Simulation summary

| Compound | Symmetry | Case | Theory | Remark | Formation energy E$_{f}$ [eV] |
|---|---|---|---|---|---|
| TaSi$_{2}$C$_{3}$ | Cm | neutral C-on-Si antisite (site 4 of 4), supercell size: 36 atoms, reference: pure elements | PET-OMAD-S (machine-learned potential) | - | 3.60 |
| ordered Sc$_{0.5}$Ga$_{0.5}$N | C2/m | neutral N-site vacancy (next to 2 Ga and 4 Sc), supercell size: 32 atoms, reference: pure elements | DFT-LDA | doubtful: it includes the strain energy of another functional's geometry | 3.68 |
| Sr$_{3}$GeSe$_{4}$ | Pmn2$_{1}$ | neutral Ge-site vacancy, supercell size: 32 atoms, reference: pure elements | DFT (PBEsol) | doubtful: the cell, or its vacuum, may be too small for this result | 1.36 |
| TaTi$_{7}$C$_{4}$ | R3m | neutral Ti-site vacancy (site 3 of 3), supercell size: 24 atoms, reference: pure elements | DFT (PBEsol) | - | 4.82 |
| NiYB$_{4}$ | I4/mmm | neutral Ni-site vacancy, supercell size: 24 atoms, reference: pure elements | r2SCAN-L | doubtful: it includes the strain energy of another functional's geometry | 2.50 |
| ordered Ba$_{0.875}$Ca$_{0.125}$ | Fm$\bar{3}$m | neutral Ba-on-Ca antisite, Ba-rich environment, 32 atoms per supercell | HSE06 hybrid DFT | doubtful: it includes the strain energy of another functional's geometry | 0.11 |
| NbZrSe$_{2}$Te$_{2}$ | P2/m | neutral Se-site vacancy, supercell size: 24 atoms, reference: pure elements | LAK | doubtful: it includes the strain energy of another functional's geometry | 1.75 |
| BiInMg$_{14}$ | P4/mmm | neutral In-on-Mg antisite (site 3 of 5), supercell size: 32 atoms, reference: pure elements | DFT-LDA | doubtful: it includes the strain energy of another functional's geometry | 0.01 |
| SnCuBa | P6$_{3}$/mmc | neutral interstitial Sn, supercell size: 24 atoms, reference: pure elements | DFT (PBEsol) | doubtful: a label or description may not fit the structure that was computed | -0.39 |
| NiPt$_{3}$Co$_{2}$ | P$\bar{3}$ | neutral Ni-site vacancy, supercell size: 36 atoms, reference: pure elements | DFT (PBEsol) | - | 1.54 |
| ordered In$_{0.625}$Ga$_{0.375}$P | Cm | neutral In-site vacancy (site 3 of 5), supercell size: 32 atoms, reference: pure elements | r2SCAN meta-GGA | - | 4.52 |
| Pt7Al | Fm-3m | neutral Pt vacancy (next to 2 Al and 10 Pt), 32-atom cell, Al-rich | SOGGA | - | 0.97 |
| GaIn$_{2}$Se$_{3}$ | C2/m | neutral Ga-on-In antisite (next to 1 In and 3 Se), supercell size: 36 atoms, reference: pure elements | SCAN+rVV10 | doubtful: it includes the strain energy of another functional's geometry | 0.08 |
| AuV$_{4}$C$_{2}$S | P$\bar{6}$m2 | neutral S-on-Au antisite, supercell size: 32 atoms, reference: pure elements | DFT (PBEsol) | - | -0.36 |
| InGa7Sb8 | Pmm2 | neutral Sb vacancy (site 6 of 6), 32-atom cell, from the pure elements | HSE06 hybrid DFT | doubtful: it includes the strain energy of another functional's geometry | 3.30 |
| MgGeP$_{2}$ | P$\bar{4}$m2 | neutral Mg-site vacancy, supercell size: 32 atoms, reference: pure elements | HSE06 hybrid DFT | doubtful: it includes the strain energy of another functional's geometry | 3.79 |
| Bi$_{2}$In$_{2}$CuAg | F222 | neutral Ag-site vacancy, supercell size: 36 atoms, reference: pure elements | rev-vdW-DF2 | doubtful: it includes the strain energy of another functional's geometry | -0.04 |
| ordered Ga$_{0.25}$Al$_{0.75}$P$_{0.25}$As$_{0.75}$ | P3m1 | neutral Ga-site vacancy, supercell size: 32 atoms, reference: pure elements | DFT (PBEsol) | doubtful | 3.40 |
| AlNb$_{14}$Ti | P4/mmm | neutral Nb-site vacancy (site 1 of 5), supercell size: 32 atoms, reference: pure elements | DFT (PBEsol) | - | 2.62 |
| ZnAu$_{3}$Y$_{4}$ | Pmm2 | neutral Au-site vacancy (site 2 of 3), supercell size: 32 atoms, reference: pure elements | r2SCAN+SOC | doubtful: it includes the strain energy of another functional's geometry | 2.41 |
| Al$_{4}$Ni$_{3}$Pt | I4/mmm | neutral Pt-site vacancy, supercell size: 32 atoms, reference: pure elements | HSE06 hybrid DFT | doubtful: it includes the strain energy of another functional's geometry | 2.50 |
| ordered Hg$_{0.125}$Zn$_{0.875}$S | Cm | neutral Cu interstitial defect, supercell size: 32 atoms, reference: pure elements | DFT (PBEsol) | - | 2.10 |
| Rh$_{9}$La$_{3}$B$_{2}$Ge | P$\bar{3}$m1 | neutral La-site vacancy (site 2 of 2), supercell size: 30 atoms, reference: pure elements | HSE06 hybrid DFT | doubtful: it includes the strain energy of another functional's geometry | 7.52 |
| manganese tungsten oxide | Cmcm | neutral missing tungsten atom, 36-atom cell, from the pure elements | DFT (PBEsol) | not the ground state | 7.12 |
| Ta$_{3}$BaK$_{2}$O$_{9}$ | P$\bar{3}$m1 | neutral K-site vacancy, supercell size: 30 atoms, reference: pure elements | r2SCAN meta-GGA | - | 1.82 |
| LaAg5 | F-43m | neutral N interstitial, 24-atom cell, La-rich | r2SCAN+D4 | - | 0.86 |
| Cu$_{4}$PdTa | F$\bar{4}$3m | neutral Pd-on-Ta antisite, supercell size: 24 atoms, reference: pure elements | MS0 | doubtful: it includes the strain energy of another functional's geometry | 0.59 |
| AuSr$_{8}$P$_{5}$ | I$\bar{4}$ | neutral Sr-site vacancy (site 1 of 2), supercell size: 28 atoms, reference: pure elements | PET-OMat-S+D3(BJ) (machine-learned potential) | - | 3.91 |
| Al$_{2}$In$_{3}$N$_{3}$As$_{2}$ | Cm | neutral In-site vacancy (site 2 of 3), supercell size: 30 atoms, reference: pure elements | r2SCAN meta-GGA | - | 4.08 |
| TiW2NbSe8 | P-6m2 | neutral Nb-on-W antisite, 36-atom cell, from the pure elements | DFT-LDA | doubtful: it includes the strain energy of another functional's geometry | -0.95 |
| ScYN$_{2}$ | C2/m | neutral N-site vacancy (next to 1 Sc and 5 Y), supercell size: 32 atoms, reference: pure elements | r2SCAN meta-GGA | - | 3.85 |
| Nb$_{2}$HfK$_{3}$O$_{9}$ | P$\bar{3}$m1 | neutral Hf-on-Nb antisite, supercell size: 30 atoms, reference: pure elements | PET-MAD-S 1.6 (machine-learned potential) | - | 0.52 |